Computed values

| crystal | space group | system | functional | remark | result |
|---|---|---|---|---|---|
| Ca2PdZn3Al4 | P-4m2 | neutral Ca vacancy, 30-atom cell | optB86b-vdW | doubtful | near-Fermi-level density of states (DOS, window half-width ≈ 0.4 eV) 0.486 states/eV per atom |
| tetragonal Rb2CuAuCl2Br4 | I4/mmm, no. 139 | - | hybrid DFT (HSE06) | doubtful: two programs disagree under PBEsol | calculated bandgap 1.21 eV |
| tetragonal intermetallic La2Pt3Zn4In | P-4m2, no. 115 | - | hybrid DFT (HSE06) | - | near-Fermi-level density of states (DOS, window half-width ≈ 0.4 eV) 0.463 states/eV per atom |
| cubic intermetallic Sc2CoGa | Fm-3m, no. 225 | (110) surface, d_slab = 4.5 Å | DFT (r2SCAN) | not the ground state; doubtful: it includes the strain energy of another functional's geometry | surface energy σ 1.44 J m⁻² |
| tetragonal strontium selenide SrSe3 | P-42_1m, no. 113 | - | hybrid DFT (HSE06) | - | calculated bandgap 2.03 eV |
| tetragonal lead tin sulfide PbSn4S5 | I4, no. 79 | - | MACE-MPA-0 (machine-learned potential) | - | lowest optical-branch frequency at the BZ center (negative for an imaginary mode) 10.38 cm-1 |
| monoclinic intermetallic Sc3NiZn2 | P2/m, no. 10 | - | DFT (r2SCAN) | - | volume per atom 17.4 Å³/atom |
| trigonal NbW4CN4 | P3m1, no. 156 | - | DFT-PBEsol | - | near-Fermi-level density of states (DOS, window half-width ≈ 0.4 eV) 0.377 states/eV per atom |
| Na2YBiTe4 | P2/m | Mg substituting for Bi, 1 in 4 | SevenNet-l3i5 (machine-learned potential) | - | ΔE_sub -1.10 eV |
| tetragonal niobium iron boride Nb2FeB2 | P4/mbm, no. 127 | point defect V_B^0, calculated in a cell of 30 atoms | HSE12s | - | near-Fermi-level density of states (DOS, window half-width ≈ 0.4 eV) 0.249 states/eV per atom; spin polarization near the Fermi level 2.17 %; total spin magnetic moment of the cell 14.18 μ_B; maximum local spin moment 3.338 μ_B |
| rhombohedral Y8C3NS4 | R-3m, no. 166 | point defect Y_i^0, supercell size: 32 atoms, reference: pure elements | DFT (r2SCAN) | - | formation energy E_f 6.39 eV |
| monoclinic Sr2Mg2Zn3CuSi4 | Cm, no. 8 | - | AM05 | - | near-Fermi-level density of states (DOS, window half-width ≈ 0.4 eV) 0.276 states/eV per atom |
| Ba2Cu2O3 | C2/m | (100) surface, 19.4 Å film | hybrid DFT (HSE06) | - | calculated smallest direct gap 3.475 eV |
| orthorhombic barium aluminum germanide Ba3Al2Ge2 | Immm, no. 71 | (100) surface, d_slab = 4.3 Å | DFT-PBEsol | - | near-Fermi-level density of states (DOS, window half-width ≈ 0.2 eV) 1.112 states/eV per atom |
| tetragonal intermetallic Fe6Pt3PdNi2 | P4/mmm, no. 123 | - | DFT (r2SCAN) | - | near-Fermi-level density of states (DOS, window half-width ≈ 0.4 eV) 0.635 states/eV per atom; spin polarization near the Fermi level -54.96 %; maximum local spin moment 3.129 μ_B |
| Mo3Cr | P4/mmm | (110) surface, 8.7 Å film | DFT (r2SCAN) | - | mean nearest-neighbour distance 2.549 Å; slab thickness d between the centres of the outermost atoms 6.521 Å; minimum interatomic distance 2.446 Å |
| tetragonal manganese platinum phosphide MnPt5P | P4/mmm, no. 123 | - | DFT (LDA) | - | volume per atom 14.5 Å³/atom |
| orthorhombic tantalum niobium molybdenum selenide Ta2NbMoSe8 | Imm2, no. 44 | point defect V_Ta^0, supercell size: 24 atoms, reference: pure elements | hybrid DFT (HSE06) | doubtful: it includes the strain energy of another functional's geometry | formation energy E_f 4.49 eV |
| Ti3MoC4 | C2/m | - | r2SCAN+D3(BJ) | - | volume per atom 10.0 Å³/atom |
| HfZr2Pd | P4/mmm | - | SOGGA | - | near-Fermi-level density of states (DOS, window half-width ≈ 0.4 eV) 0.953 states/eV per atom |
| orthorhombic intermetallic Mg4La2NiAu | Amm2, no. 38 | - | DFT-PBEsol | - | near-Fermi-level density of states (DOS, window half-width ≈ 0.4 eV) 0.624 states/eV per atom |
| intermetallic Ti2NbCo | - | (110)-oriented slab, film thickness ~8 Å, plane indexed on the ordered lattice | DFT-PBEsol | - | near-Fermi-level density of states (DOS, window half-width ≈ 0.2 eV) 1.046 states/eV per atom |
| tetragonal ruthenium iridium oxide RuIrO4 | I4_1md, no. 109 | - | r2SCAN+rVV10 | - | volume per atom 10.4 Å³/atom |
| hexagonal intermetallic IrAl3 | P6_3/mmc, no. 194 | point defect In_Al (3-fold site), In doping level: 1.85% | hybrid DFT (HSE06) | doubtful: the cells may differ in a second way, such as a distortion that only some of them made, so their differences needn't come from the stated change | near-Fermi-level density of states (DOS, window half-width ≈ 0.4 eV) 0.150 states/eV per atom |
| cubic francium rubidium manganese fluoride FrRbMnF6 | F-43m, no. 216 | (110) surface, d_slab = 12.5 Å | hybrid DFT (HSE06) | - | EA 3.72 eV |
| orthorhombic ordered Zn0.375Cd0.625Se0.125Te0.875 | Pmm2, no. 25 | - | DFT (r2SCAN) | - | average nearest-neighbor distance around Cd (CN = 4) 2.807 Å |
| Cd2HgSSe2 | P3m1 | (11-20) surface, 8.5 Å film | HISS | - | calculated smallest direct gap 2.272 eV |
| hexagonal intermetallic Ta2Fe3Co | P6_3/mmc, no. 194 | (10-10) surface, d_slab = 4.1 Å | DFT (r2SCAN) | - | calculated bandgap 0.00 eV |
| rhombohedral intermetallic Ca3LaNi8 | R3m, no. 160 | - | DFT-PBEsol | - | formation energy from the elements -0.22 eV/atom |
| orthorhombic lutetium palladium silicide LuPd2Si | Pnma, no. 62 | (100) surface, d_slab = 7.1 Å | hybrid DFT (HSE06) | - | E_vac − EF 4.49 eV |
| tetragonal intermetallic CrNi7 | P4/mmm, no. 123 | point defect V_Ni^0 (site 3 of 3), calculated in a cell of 32 atoms | DFT (r2SCAN) | - | near-Fermi-level density of states (DOS, window half-width ≈ 0.4 eV) 1.300 states/eV per atom; spin polarization near the Fermi level -20.10 %; maximum local spin moment 2.777 μ_B |
| orthorhombic tantalum molybdenum nitride TaMo4N5 | Amm2, no. 38 | - | HSEsol | - | near-Fermi-level density of states (DOS, window half-width ≈ 0.4 eV) 0.413 states/eV per atom |